Within r2SCAN, the (010) surface plane of LiO4SiTi (Pnma, #62) is found to have an ionisation energy of 3.65 eV.
The (210) surface plane of KMnO4 (Pnma, #62) (NM calculation) was studied in r2SCAN+U, where its ionisation energy equals 7.92 eV.
The (001) surface of HfWSe4Cl2 (C2) was studied in r2SCAN+rVV10, where its ionisation energy equals 5.42 eV.
Within r2SCAN+U, the (100) surface plane of Co2O3 (Pbcn, #60) (NM calculation) is found to have an ionisation energy of 6.13 eV.
The (1-10) surface plane of N2O3Zr3 (P-1, #2) was studied in r2SCAN, where its ionisation energy equals 5.55 eV.
Within r2SCAN+rVV10, the (010) surface plane of CaInSe8Y3Zn (Pmn21, #31) is found to have an ionisation energy of 6.05 eV.
The (001) surface plane of As2CsNaSi (Fddd, #70) was studied in r2SCAN, where its ionisation energy equals 2.00 eV.
The (2-1-16) surface plane of O25P6Si5 (R-3, #148) was studied in r2SCAN+rVV10, where its ionisation energy equals 8.18 eV.
Within r2SCAN, the (011) surface plane of AgCs2S4V (Fddd, #70) is found to have an ionisation energy of 4.38 eV.
The (001) surface plane of CsLiSe (P4/nmm, #129) was studied in r2SCAN+rVV10, where its ionisation energy equals 2.30 eV.
The (01-12) surface plane of B2HfO6Sr (R-3, #148) was studied in r2SCAN, where its ionisation energy equals 7.52 eV.
Within r2SCAN+rVV10, the (100) surface plane of Bi2K6O (C2/m, #12) is found to have an ionisation energy of 2.32 eV.
Within r2SCAN, the (111) surface plane of bixbyite O3Y2 is found to have an ionisation energy of 5.65 eV.
Within r2SCAN+rVV10, the (110) surface of CaPbS2 (P4/mmm) is found to have an ionisation energy of 4.17 eV.
Within r2SCAN, the (01-12) surface plane of Al2O9V4 (P-3c1, #165) is found to have an ionisation energy of 3.80 eV.
The (010) surface of KZn4P3 (Cmcm) was studied in r2SCAN, where its ionisation energy equals 3.51 eV.
Within r2SCAN+rVV10, the (001) surface plane of S3Ti (P21/m, #11) is found to have an ionisation energy of 5.60 eV.
Within r2SCAN, the (0001) surface plane of Ag3BiCl6 (R-3, #148) is found to have an ionisation energy of 7.00 eV.
The (100) surface plane of Gd2O7Pd2 (Imma, #74) was studied in r2SCAN, where its ionisation energy equals 4.62 eV.
Within r2SCAN+rVV10, the (001) surface plane of Ba2OTe (P4/nmm, #129) is found to have an ionisation energy of 4.08 eV.
The (001) surface plane of AlMoO4Zn (P-4m2, #115) was studied in r2SCAN, where its ionisation energy equals 3.83 eV.
The (001) surface plane of AlTe (P2/m, #10) was studied in r2SCAN+rVV10, where its ionisation energy equals 5.04 eV.
Within r2SCAN+rVV10, the (010) surface plane of CuInSe3Zr (Cmcm, #63) is found to have an ionisation energy of 4.51 eV.
The (20-1) surface of Li4Ca2MgSi2N6 (C2/m) was studied in r2SCAN, where its ionisation energy equals 3.59 eV.
The (100) surface plane of Ag2CeO3 (C2/m, #12) was studied in r2SCAN, where its ionisation energy equals 5.16 eV.
Within r2SCAN+rVV10, the (100) surface plane of Ag2MgPbS4 (I-4, #82) is found to have an ionisation energy of 5.55 eV.
Within r2SCAN+rVV10, the (0001) surface plane of Rh2Si3Te3 (R-3, #148) is found to have an ionisation energy of 5.01 eV.
Within r2SCAN+rVV10, the (010) surface plane of BIS (Pca21, #29) is found to have an ionisation energy of 5.57 eV.
The (130) surface plane of MgO3Zn2 (Immm, #71) was studied in r2SCAN, where its ionisation energy equals 5.09 eV.
Within r2SCAN, the (0001) surface plane of Lu2Te3 (R-3m, #166) is found to have an ionisation energy of 5.99 eV.
Within r2SCAN, the (001) surface plane of GaO4ScZn (P2/m, #10) is found to have an ionisation energy of 6.99 eV.
Within r2SCAN+D4, the (0001) surface of GeSbBr (P-3m1) is found to have an ionisation energy of 5.99 eV.